First-principles data

Crystal & Space group & Case & Theory & Result & lab value \\
\hline
K2CdSnTe4 & #121 & - & r2SCAN & mass density 4.84 g/cm³; decomposition energy (negative if stable) -20 meV per atom; crystal binding energy relative to isolated atoms 2.68 eV per atom & - \\
HfAs2O6F2 & P-3 & - & r²SCAN+rVV10 & mass density 4.62 g/cm³; decomposition energy (negative if stable) 45 meV per atom; crystal binding energy relative to isolated atoms 5.13 eV per atom & - \\
TiFe5 & #216 & - & r2SCAN & mass density 7.10 g/cm³; decomposition energy (negative if stable) 5 meV per atom; crystal binding energy relative to isolated atoms 4.77 eV per atom; electronic density of states at the Fermi level N(E_F) 0.41 per eV per atom & - \\
Mn3Ti3O8 & #12 & - & r²SCAN+U & mass density 4.45 g/cm³; decomposition energy (negative if stable) 20 meV per atom & - \\
Tb2Cu5Zn2 & #36 & non-spin-polarized & PBE & mass density 8.75 g/cm³; electronic density of states at the Fermi level N(E_F) 0.61 per eV per atom & - \\
Cu2Sb-type MnAlGe & - & - & r2SCAN & mass density 5.76 g/cm³; crystal binding energy relative to isolated atoms 3.76 eV per atom; electronic density of states at the Fermi level N(E_F) 0.306 per eV per atom & density = 5.65 g/cm³ (tetragonal) \\
LiLa2DyS5 & #36 & - & PBE & mass density 4.98 g/cm³ & - \\
KFeF4 & Cmc21 & - & r2SCAN & mass density 3.20 g/cm³; decomposition energy (negative if stable) 14 meV per atom; crystal binding energy relative to isolated atoms 4.32 eV per atom & - \\
K2Hg3Se4 & Pnma & no spin & r²SCAN+rVV10 & mass density 6.35 g/cm³; crystal binding energy relative to isolated atoms 2.35 eV per atom & K2Hg3Se4 (orthorhombic, Pbcn): density = 6.42 g/cm³ (153 K, X-ray density) \\
Nb3Pd & #65 & - & r2SCAN & mass density 9.35 g/cm³; crystal binding energy relative to isolated atoms 6.02 eV per atom; electronic density of states at the Fermi level N(E_F) 0.799 per eV per atom & - \\
Ar2K3F3 & #139 & - & r²SCAN+rVV10 & mass density 2.15 g/cm³; decomposition energy (negative if stable) 55 meV per atom; crystal binding energy relative to isolated atoms 2.87 eV per atom & - \\
Co2Ni2PdZn5 & #123 & - & r2SCAN & mass density 9.02 g/cm³; decomposition energy (negative if stable) 54 meV per atom; crystal binding energy relative to isolated atoms 3.22 eV per atom; electronic density of states at the Fermi level N(E_F) 0.33 per eV per atom & - \\